Computed values

Crystal	Symmetry	Functional	Remark	RbLiZnTe2–RbLiZnS2 mixing energy (I-4m2 endmembers as reference) [meV atom⁻¹]
RbLiZnTeS	C2221	PBE0	doubtful: it includes the strain energy of another functional's geometry	22.69
Rb2Li2Zn2Te3S	C2	r2SCAN	-	21.03